crystal & system & method & remark & atoms-in-molecules (AIM) charge of the reacting Cu atom at the transition state [e] & atoms-in-molecules (AIM) charge of the reacting Co atom at the transition state [e] & atoms-in-molecules (AIM) charge of the reacting C atom at the transition state [e] \\
\hline
Cu (111), bare & reaction Co(CO)3(NO) → Co(CO)2(NO)* + CO* at a full inhibitor layer of butanethiol (bound by BuSH → C4H9S* + ½ H2; 6.1 per nm²), less one molecule per cell,, 1.48 nm² cell & r2SCAN+rVV10 & the inhibitors move aside, over an unknown barrier & 0.12 & 0.65 & 0.76 \\